Simulation summary

Calculations on TaW2 [No. 164] with PET-MAD-S 1.6 (machine-learned potential) yield a ΔHf of -0.07 eV per atom.
Calculations on SnHf3O8 [No. 156] with DFT (LDA) yield an a-axis length of 6.271 angstrom and a c of 10.23 angstrom.
Calculations on a (010)-oriented slab of ordered Ta0.25Nb0.75Ru (around 12 Å in thickness, indices relative to the ordered structure's axes, outermost Nb exchanged for Ti) with rev-vdW-DF2 yield a D(E) averaged from about 0.2 eV below to about 0.2 eV above EF of 1.113 states/eV per atom.
Calculations on a neutral interstitial H atom (H_{i}) in cubic WO3 (cell size N_atoms = 32) with LAK yield a net spin magnetic moment per cell of 1 Bohr magnetons and a highest spin magnetic moment among all atomic sites of 0.386 Bohr magnetons.
Calculations on CaZnHf2O4F4 [No. 8] with SevenNet-0 (machine-learned potential) yield a ΔHf of -3.20 eV per atom.
When GaAs (cubic, F-43m) is measured, the electron affinity is 4.07 eV. Calculations on the (11-20) surface of WZ GaAs (d_slab = 6.0 Å) with PBE+D4 yield an E_vac − E_CBM of 4.29 eV.
With HSE06@PBE, we obtain for In2AlPAs2 [No. 8] a theoretical bandgap of 1.31 eV.
Calculations on P replacing Te (PTe) (site 1 of 2) in Cd6S3SeTe2 [No. 156] (substituted fraction x = 1/6) with r2SCAN+D3(BJ) (remark: doubtful) yield a net spin magnetic moment per cell of 0.460 Bohr magnetons and a highest spin magnetic moment among all atomic sites of 0.056 Bohr magnetons.
With DFT-PBEsol, we obtain for P replacing S (PS) in a sheet of HfSSe (dopant: P, 8.33%) a WF of 5.64 eV.
Calculations on the (1 0 0) surface of Ag2GeO3 [No. 59] (d_slab = 4.6 Å) with DFT-PBEsol yield a WF of 5.35 eV.
Calculations on Fe8SeSTe6 [No. 38] with DFT-PBEsol yield a magnetization M of 0.91 μB/atom.
With SCAN, we obtain for a sheet of HfZrSeS2O3 a theoretical bandgap of 1.37 eV.
Calculations on Au replacing Cd (AuCd) in ordered Cd0.5Mg0.5Cl2 [No. 82] (substituted fraction x = 1/5) with DFT-PBEsol (remark: doubtful) yield a mean distance between the dopant and its 4 nearest neighbours of 2.429 angstrom.
Calculations on Re substituting for Mo (site 1 of 2) in WMo3S8 [P-6m2] (11.1% Re) with PBE+D3(BJ) yield an a-axis length of 3.147 angstrom, a c of 24.11 angstrom, a mean distance between the dopant and its 6 nearest neighbours of 2.387 angstrom and a relative change in volume per atom of -0.402 %.
With DFT-PBE, we obtain for InAlO3 [No. 160] a wavenumber of the lowest-lying optical phonon at the Brillouin zone centre (negative if imaginary) of 175.7 cm^-1.
With DFT-PBEsol, we obtain for hcp Ir a D(E) averaged from about 0.4 eV below to about 0.4 eV above EF of 1.164 states/eV per atom.
With HSE06@PBE, we obtain for tetragonal γ-LiAlO2 a theoretical bandgap of 6.44 eV.
Calculations on TaNbN [No. 157] with DFT-r2SCAN yield an a-axis length of 5.299 angstrom and a c of 4.958 angstrom.
With DFT-r2SCAN, we obtain for ZrPtNiSi2 [F222] a D(E) averaged from about 0.4 eV below to about 0.4 eV above EF of 0.565 states/eV per atom.
With DFT-PBEsol, we obtain for the (0 1 0) surface of ordered PtGe0.5Si0.5 [No. 11] (d_slab = 5.5 Å) a WF of 4.83 eV.
Calculations on Ga substituting for Ge (next to 4 Ge) in Ge3C [P3m1] (1 in 27) with GFN1-xTB (tight binding) yield a D(E) averaged from about 0.4 eV below to about 0.4 eV above EF of 0.148 states/eV per atom.
Calculations on Cl substituting for S (next to 3 Ta) in TaWS4 [P-6m2] (6.25% Cl) with PBE+D3(BJ) yield a D(E) averaged from about 0.4 eV below to about 0.4 eV above EF of 0.250 states/eV per atom.
Calculations on TiWAlC [No. 164] with PET-OMat-S (machine-learned potential) yield a ΔHf of -0.41 eV per atom.
Calculations on HfCoNiSi2 [No. 119] with DFT-PBE yield a D(E) averaged from about 0.2 eV below to about 0.2 eV above EF of 0.605 states/eV per atom, a degree of spin polarisation around EF of 6.48 % and a highest spin magnetic moment among all atomic sites of 0.434 Bohr magnetons.
Calculations on Ta3WMo2 [No. 38] with r2SCAN+SOC yield a D(E) averaged from about 0.4 eV below to about 0.4 eV above EF of 0.670 states/eV per atom.
With PW91, we obtain for the (1 1 1) surface of PtAg3 [No. 221] (d_slab = 6.9 Å) a theoretical bandgap of 0.00 eV.
Calculations on a neutral interstitial O atom (O_{i}) in ordered W0.5Mo0.5Te2 [No. 11] (cell size N_atoms = 24) with DFT-PBEsol yield a D(E) averaged from about 0.4 eV below to about 0.4 eV above EF of 0.414 states/eV per atom.
With DFT-PBE, we obtain for TiNbCN [No. 119] (remark: doubtful: it includes the strain energy of another functional's geometry) a ΔE_mix vs. P4/mmm TiNbN2 and P4/mmm TiNbC2 of -34.44 meV/atom.
With DFT-r2SCAN, we obtain for Hf5NbC6 [No. 12] a D(E) averaged from about 0.4 eV below to about 0.4 eV above EF of 0.164 states/eV per atom.
With DFT-PBE, we obtain for a (11-20)-oriented slab of HfWC (about 8 Å thick, with zirconium in place of the outermost hafnium) a WF of 3.32 eV.
With DFT-r2SCAN, we obtain for a neutral vacant C site (VC) (site 1 of 2) in ordered Ge0.5Si4.5C [No. 1] (24 atoms per supercell, pure elements as reference) a ΔEf of 0.72 eV.
With DFT-r2SCAN, we obtain for Si replacing As (SiAs) (site 3 of 3) in ordered InP0.5As0.5 [No. 156] (dopant: Si, 8.33%) (remark: doubtful: the moment doesn't fit the electron count, so bands are partly filled on this k-mesh) a net spin magnetic moment per cell of 0.556 Bohr magnetons and a highest spin magnetic moment among all atomic sites of 0.089 Bohr magnetons.